Simulation summary

- amorphous In-Zn oxide (In:Zn = 1:5), Zn atom (bonded to 4 O; 3.25 Å from the defect) at an O vacancy holding one H (charge -1; as H on metal; the missing O was bonded to 1 In and 3 Zn; nearest metals Zn at 1.8 Å, Zn at 2.0 Å, Zn at 2.2 Å, In at 2.7 Å and Zn at 3.0 Å): r2SCAN (remark: not checked against measurements; a learned potential made the glass; it may ionize in a larger cell; metals trap two of the electrons, and in HSE06 such forms are almost never as stable as charge +1; includes a lasting rearrangement of the glass; without the cell's charged background, about 0.2 eV higher per unit of positive charge; with the core hole its sign may differ) initial-state chemical shift of the Zn 1s binding energy from its mean in the defect-free film 0.08 eV, change in the atom's initial-state Zn 1s binding energy on introducing the defect -0.06 eV
- amorphous oxide with a metal composition of In:Ga:Zn = 3:2:1, Zn atom (neighbours O at 2.01, 2.02, 2.04, 2.15 and 2.22 Å; nearest metal Ga at 2.96 Å; 3.84 Å from the defect) at an O vacancy (charge +2; the missing O was bonded to 1 In and 2 Ga; nearest metals Ga at 1.7 Å, In at 2.3 Å, Ga at 2.9 Å, Ga at 3.0 Å and In at 3.5 Å): r2SCAN (remark: not checked against measurements; a learned potential made the glass; without the cell's charged background, about 0.2 eV higher per unit of positive charge; with the core hole its sign may differ) initial-state chemical shift of the Zn 1s binding energy from its mean in the defect-free film 0.19 eV, change in the atom's initial-state Zn 1s binding energy on introducing the defect 0.27 eV
- amorphous In-Ga-Zn oxide (In:Ga:Zn = 2:1:2), Zn atom (bonded to 4 O; 3.11 Å from the defect) at an O vacancy holding two H (charge +2; as one H on metal and a hydroxyl; the missing O was bonded to 1 In, 1 Ga and 1 Zn; nearest metals Ga at 1.7 Å, In at 2.3 Å, Zn at 2.4 Å, In at 3.3 Å and Zn at 3.4 Å): r2SCAN (remark: not checked against measurements; a learned potential made the glass; without the cell's charged background, about 0.2 eV higher per unit of positive charge; with the core hole its sign may differ) initial-state chemical shift of the Zn 1s binding energy from its mean in the defect-free film 0.17 eV, change in the atom's initial-state Zn 1s binding energy on introducing the defect 0.05 eV
- amorphous GaZnO_x (Ga/Zn = 1/1), Zn atom (bonded to 4 O; 3.23 Å from the defect) at an O vacancy holding two H (charge +2; as one H on metal and a hydroxyl; the missing O was bonded to 1 Ga and 2 Zn; nearest metals Ga at 1.7 Å, Zn at 2.1 Å, Zn at 2.1 Å, Zn at 2.9 Å and Zn at 3.8 Å): r2SCAN (remark: not checked against measurements; a learned potential made the glass; without the cell's charged background, about 0.2 eV higher per unit of positive charge; with the core hole its sign may differ) initial-state chemical shift of the Zn 1s binding energy from its mean in the defect-free film -0.30 eV, change in the atom's initial-state Zn 1s binding energy on introducing the defect 0.31 eV